crystal; system; theory; result
fifth transition state in the aqueous cleavage of the Sn-O bond of Sn(CH3)(OH)2-OSn(OH)2CH3 (a cluster model of a tin-oxo resist) by two HF; "3 further explicit waters, etchant at 1 mol/L, its parts already together, a path on which the metal first binds the new group; at this point: Sn-O breaks"; B3LYP-D4/C-PCM; "tin–oxygen separation along the bond to the leaving group 3.127 Å; imag. freq. (abs. value) 54 cm-1"
gaseous RhCp(OH2); name: aqua(cyclopentadienyl)rhodium; ωB97X-D3(BJ); "Hirshfeld charge on Rh 0.12 e; charge on the Cp moiety from Hirshfeld population analysis -0.29 e; Hirshfeld charge on the aqua ligand 0.17 e; net Hirshfeld spin population at the Rh site 1.59; cyclopentadienyl ligand spin population from Hirshfeld analysis 0.37; Hirshfeld spin population on the aqua ligand 0.04"